Computed values

| Compound | Space group | System | Theory | Remark | Result |
|---|---|---|---|---|---|
| non-crystalline InGaZnO4 formed by cooling at 3 kelvin per picosecond | - | O atom (neighbours Zn at 1.94 Å (which has 4 O), Zn at 1.97 Å (4 O), Zn at 2.04 Å (4 O), In at 2.08 Å (5 O); 2.96 Å from the defect) at an O vacancy holding one H (charge +1; as H on metal; the missing O was bonded to 3 In; nearest metals In at 2.1 Å, In at 2.1 Å, In at 2.2 Å, Zn at 2.9 Å and Ga at 3.4 Å) | r²SCAN | not checked against measurements; a learned potential made the glass; without the cell's charged background, about 0.2 eV higher per unit of positive charge; with the core hole its sign may differ | O 1s binding energy shift in the initial-state approximation, relative to the O mean in the pristine film 0.11 eV; initial-state O 1s core-level binding energy shift relative to the same atom in the defect-free structure 0.44 eV |
| chlorine-covered germanium (111) surface | - | reaction SiH4(g) + Cl* → H* + SiH3Cl(g) (exchange with a surface group; the two bonds swap partners) at a surface Ge atom, cell cross-section 1.25 nm² parallel to the surface | HSE06-D3(BJ)//r²SCAN+rVV10 | not checked against measurements | adsorption energy before reaction (negative if bound) -0.18 eV; reaction energy ΔE, separated reactants → separated products -0.22 eV; E(adsorbed products) − E(separated reactants), before desorption -0.53 eV; desorption energy of the gaseous product 0.31 eV |
| α-quartz GeO2 | #152 | point defect B_{Ge} | HSE | - | shortest B–O bond length, q = +1 1.34 Å; off-center distance of the B dopant, charge state +1 0.47 Å; shortest B–O bond length, q = 0 1.36 Å; off-center distance of the B dopant, charge state 0 0.66 Å; shortest B–O bond length, q = -1 1.47 Å; off-center distance of the B dopant, charge state -1 0.06 Å |
| the gas-phase ligand exchange SiH3N(CH3)2 + Al(CH3)2Cl → SiH2ClN(CH3)2 + AlH(CH3)2 | - | - | ωB97M-V//ωB97X-D3(BJ) | not checked against measurements; the saddle lies below the separated products | enthalpy barrier at 298 K with respect to the free reactants on the singlet potential energy surface 39.8 kJ/mol |
| diffusion of the O vacancy in bulk monoclinic HfO2 | - | charge +2 | r²SCAN | not checked against measurements; no finite-size charge correction | activation barrier for migration 0.81 eV |
| a-SiCN:H (21 at.% H, Si46N32C26H28) | - | one H2 molecule, static geometry at the minimum-energy site of one simulation cell, centre 2.6 Å from the closest atom of the guest-free glass, closest contact H···H = 2.51 Å | r²SCAN+rVV10 | the glass is a bond-switching model; for the intact gas, which may also react with the glass | maximum guest harmonic frequency in the frozen-host approximation 4290 cm⁻¹; 2nd highest harmonic frequency from the guest-only partial Hessian 380 cm⁻¹; ω_harm of the guest (3rd highest mode, fixed host) 300 cm⁻¹; rigid-host harmonic frequency ω of guest mode 4 (in descending order of frequency) 240 cm⁻¹; rigid-host harmonic frequency ω of guest mode 5 (in descending order of frequency) 170 cm⁻¹; rigid-host harmonic frequency ω of guest mode 6 (in descending order of frequency) 140 cm⁻¹ |
| amorphous Ga-Zn mixed oxide with a molar Ga-to-Zn ratio of 1:1 | - | 90 O atoms, pristine, quenched model 1 | HSE06 on r²SCAN geometries | such values missed their lab check; a learned potential made the glass | absolute oxygen-17 quadrupolar coupling C_Q averaged over all oxygen atoms 4.37 MHz; ⟨abs(C_Q)⟩ of ¹⁷O over the 55 sites with 3 metal–O bonds each 5.26 MHz; ⟨abs(C_Q)⟩ of ¹⁷O over the 33 sites with 4 metal–O bonds each 2.86 MHz |
| Y2Si2O7 with an amorphous structure | - | reaction Y-O + H2O → Y-OH + H-O of one molecule with one Y-O bond, attack at the Y of one YO7 unit, on a typical 2.19 Å bond whose leaving O is linked to 1 Si and 2 Y at 108° and 141° to it | rev-vdW-DF2 on r²SCAN+rVV10 geometries | not checked against measurements; a learned potential made the glass; other bonds change too; the search is unsure in glasses with a metal | energy of the pre-reaction complex relative to the gas-phase molecule and the bare glass 0.54 eV |
| Si-N bond breaking by HF(aq) plus H3O⁺(aq) in SiCN modeled as a Si(OH)3-NHCH3 cluster | - | associative route in 1 M pre-associated etchant with 3 extra explicit solvent waters | LC-ωPBE-D3(BJ)/SMD//B3LYP-D4 | this method missed its lab check; ωB97M-V's Si-N barriers are far below those from measured etch rates | ΔG‡(25 °C, largest rise from reactants or any earlier minimum) 44.9 kJ/mol; log10(k_Eyring/s⁻¹) per bond at 25 °C with 1 mol/L pre-associated etchant 4.9 |
| dimerized Si(100) (2×1) fully covered by OH/H pairs, one per dimer, with the OH groups in line along one side of the row | - | O atom (in C2HF3O2; bonded to H and C) of reacted CF3COOH (inserted into a surface Si-Si bond), adsorbate coverage of 0.85 per nm² | r²SCAN on r²SCAN+rVV10 geometries | other products may be lower | ground-state QTAIM charge of O -1.18 e; atoms-in-molecules (AIM) charge on O with the core vacancy present and its charge counted -0.78 e; adsorbate's uptake of Bader electrons in response to core ionisation (overstates the charge transfer) 0.23 |
| the reaction CH2C(CH2)NCH* → CH2C(CH2)N* + CH* on Si-terminated CoSi2(111) | - | - | RPBE//rev-vdW-DF2 | not checked against measurements | ΔEr (each adsorbed species calculated separately) 0.22 eV |
| vacancy-compensated Gd-doped Pca2₁ Hf0.5Zr0.5O2, Gd on 6.25% of cation sites and vacancies on 1.56% of O sites | - | Hf15Zr15Gd2O63 SQS (one configuration), (001) film, in-plane strain +1% biaxial, single domain, long axis labelled 1, polarization axis labelled 3 with its sense taken from the fluorite parent | DFT-LDA | not checked against measurements | stiffness matrix element C11 356 GPa; stiffness matrix element C22 377 GPa; stiffness matrix element C33 356 GPa; stiffness matrix element C23 123 GPa; stiffness matrix element C13 117 GPa; stiffness matrix element C12 138 GPa |
| Mo(110)-(2×1)-O (θ = 1/2, 3-fold hollow sites) | - | N atom (bonded to N, and to 2 Mo of the surface) of intact adsorbed N2O, adsorbate coverage of 0.89 per nm² | r²SCAN ΔSCF on r²SCAN+rVV10 geometries | not checked against measurements; at best metastable, as a reacted form is lower | shift in the nitrogen 1s binding energy with respect to nitrogen bonded to nitrogen in gaseous N2O, once the adsorbate-free surface's work function is added -6.22 eV; initial-state contribution to the N 1s core-level shift relative to N bonded to N in gas-phase N2O (work function of the adsorbate-free surface added) -0.97 eV; final-state relaxation contribution to the N 1s chemical shift referenced to N bonded to N in the free N2O molecule with the pre-adsorption surface work function added -5.25 eV |
| vacancy-compensated Mg-doped Pca2₁ HfO2, Mg on 3.12% of cation sites and vacancies on 1.56% of O sites | - | film orientation (001), -2% biaxial strain, Hf31MgO63 simulation cell, one quasi-random structure | HSE06 on r²SCAN+rVV10 geometries | not checked against measurements | computed band gap (counting any defect levels) 5.39 eV |
| ring opening of adsorbed cyclo[CCCCHCHCH] to adsorbed CCHCHCHCC on Al-terminated RuAl(100) | - | - | optB88-vdW//rev-vdW-DF2 | not checked against measurements | ΔEr (each adsorbed species calculated separately) 1.33 eV |
| free-standing (-111) slab of monoclinic (P21/c) HfO2 with 6 cation layers | - | Hf-site Sc doping in the second metal layer, 2 Sc and 1 vacant O site per 44 Å² of film, uncapped | one-shot HSE06 on r²SCAN+rVV10 orbitals and geometries | the same calculation in r2SCAN+rVV10 missed its lab check | segregation energy from the film's middle (negative if favorable) -0.07 eV per Sc |
| OH-terminated amorphous SiO2 (4.1 OH nm⁻²) | - | reaction [C2H3O2]* + Ru(EtCp)(NC4H4) → EtCp* + [C2H3O2]Ru(NC4H4) (Ru(EtCp)(NC4H4) = (ethylcyclopentadienyl)(pyrrolyl)ruthenium) at a full inhibitor layer of acetic acid (bound by AcOH + OH* → C2H3O2* + H2O; 3.4 per nm²), cell footprint 1.45 nm² | rev-vdW-DF2//r²SCAN+rVV10 | not checked against measurements; one patch of a glass that a learned potential made; the slab has a lower form | overall reaction energy, separated reactants to separated products 2.54 eV |
| CH3CH2CH2* → CH3CHCH2* + H* on Ru(0001) | - | - | rev-vdW-DF2 | this method missed its lab check | barrier height from the adsorbed reactant to the transition state 0.12 eV |
| layered hexagonal (held flat) AlN with Sc on 41.7% of the cation sites | - | clamped to the wurtzite phase's (0001) plane at +1% biaxial strain, one quasi-random Al28Sc20N48 cell | GGA-PBEsol | not checked against measurements | relative energy with respect to the wurtzite film 71.5 meV per formula unit |
| amorphous Al2O3 with a surface OH density of 7.2 nm⁻² | - | F atom (bonded to Al of the surface) of intact adsorbed SF4, adsorbate coverage of 0.90 per nm² | r²SCAN ΔSCF on r²SCAN+rVV10 geometries | not checked against measurements; one small patch, and a learned potential made the glass; the surface is metastable, as it has a lower form; partly dissociated, with a bond stretched by over 18%; at best metastable, as a reacted form is lower | F 1s core-electron binding energy shift (ΔCEBE) from F attached to S by a bond of 1.66 Å in gaseous SF4 -2.16 eV; initial-state part of the F 1s shift (relative to F bonded to S in gaseous SF4, 1.66 Å from its heavy neighbour) -0.87 eV; final-state (screening) part of the F 1s shift (relative to F bonded to S in gaseous SF4, 1.66 Å from its heavy neighbour) -1.29 eV |
| gaseous Fe(CO)4 | - | - | PBE0-D3(BJ) | a ground state's spin is unsure | relative singlet energy (triplet reference) 39.7 kJ/mol |
| polar orthorhombic (Pca21) ZrO2 with Y on 6.25% of the cation sites and compensating vacancies on 1.56% of the O sites | - | (001) film at -1% biaxial strain, one quasi-random Zr30Y2O63 cell, single domain, axis 1 the long one and 3 along the polarization as counted from fluorite | r²SCAN+rVV10 | not checked against measurements | piezoelectric strain coefficient d33,f of a clamped thin film, normal to the film plane -3.22 pm/V |
| pseudomorphic Co on graphene | - | - | r²SCAN+rVV10 | - | pseudomorphic strain of the layer relative to its own hexagonal close-packed (0001) plane (positive when stretched) -0.4 % |
| t-HfO2:In (P42/nmc) with 6.25% In on the cation sublattice and 1.56% charge-compensating V_O on the O sublattice | - | lattice-matched to the polar phase's (001) plane under -2% biaxial strain, own minimum-energy orientation, cation disorder from a single Hf30In2O63 SQS | DFT-LDA | the same calculation in r2SCAN+rVV10 missed its lab check; the tetragonal cell is distorted, and is tetragonal only on average | εr^S (static, mean) 26.6; static permittivity normal to the film at fixed strain, with its fourfold axis in the film's plane 30.3; smallest principal value of εr^S (static) 20.7; middle eigenvalue of the static dielectric tensor at fixed strain 28.8; maximum principal value of the clamped static dielectric tensor (constant strain) 30.3 |